DFT results

With r²SCAN+rVV10, we obtain for cubic Ge(100) on top of cubic RuTe2(100) an ideal work of separation (W_sep) of 1.43 J/m², a shortest interatomic distance across the interface of 2.55 Å and an interfacial dipole of 0.03 eV. With r²SCAN+rVV10, we obtain for the Be(0001)/rock salt-type LiCl(001) interface (remark: this method failed a lab check: a work of adhesion's change between two substrates) a separation work of 0.24 J/m², a min(W_sep, 2γ_metal) of 0.24 J/m² and a contact angle (CA) of 152 deg. Calculations on hexagonal LiPd(0001) on top of rhombohedral Sb2Te3(0001) with r²SCAN+rVV10 yield a shortest interatomic distance across the interface of 2.61 Å and an interfacial dipole of 0.61 eV. With r²SCAN, we obtain for CuAl/H-terminated diamond(110) a specific interfacial energy of 0.60 J/m². Calculations on orthorhombic BiCuS2(001) on top of tetragonal AuBr(001) with r²SCAN+rVV10 yield an ideal work of separation (W_sep) of 0.21 J/m², a shortest interatomic distance across the interface of 3.17 Å and an interfacial dipole of 0.09 eV. Calculations on amorphous Nb0.9Ga0.1O2.4/4H-SiC with r²SCAN with hybrid band edges (remark: a learned potential made the glass; this method failed a lab check: barrier for electrons) yield an electron injection barrier of -0.182 eV. Calculations on SrSi/Si(111), with Li segregation with r²SCAN with HSE06 band edges (remark: this method failed its lab check) yield an n-type barrier height of 0.72 eV and a p-type barrier height of 0.40 eV. Calculations on PdGa on c-BN(110) with r²SCAN with HSE06 band edges (remark: this method failed its lab check) yield an n-type barrier height of 2.10 eV and a p-type barrier height of 3.68 eV.